formula & space group & case & functional & remark & result \\
\hline
hexagonal MgZnO2 & P-6m2 & -3% (0001) biaxial strain & optB88-vdW & - & hole mass (harmonic mean over directions) 1.030 m_e; energy relative to the unstrained cell 19.69 meV/atom; mean in-plane stress, positive in tension -9.377 GPa \\
rhombohedral MgCN2 & R-3m & +2.4% biaxial strain in (0001), no Poisson relaxation & BLYP & - & hole mass (harmonic mean over directions) 1.314 m_e; energy relative to the unstrained cell 6.489 meV/atom; mean in-plane stress, positive in tension 3.825 GPa \\
perovskite KMgF3 & Pm-3m & at 6 GPa & PBE & doubtful & hole mass (harmonic mean over directions) 2.490 m_e \\
2H-SnS2 & P-3m1 & -0.75% biaxial strain in the (0001) plane & LDA & - & hole mass (harmonic mean over directions) 0.716 m_e; energy relative to the unstrained cell 1.215 meV/atom; mean in-plane stress, positive in tension -1.191 GPa \\